{"compound": "Si→As substitution at the NiSi₂/Si(111) interface (type A)", "system": "areal density 0.49 × 10¹⁴ cm⁻²", "method": "r2SCAN", "remark": "an idealized interface; this method failed its lab check", "segregation energy from bulk Si [eV]": -0.47, "segregation energy from bulk NiSi₂ [eV]": -0.99}
{"compound": "gallium nitride (10-10) with a tungsten digermanide overlayer", "method": "r²SCAN with HSE06 band edges", "remark": "this method failed its lab check", "electron injection barrier [eV]": 0.80, "hole injection barrier [eV]": 2.35}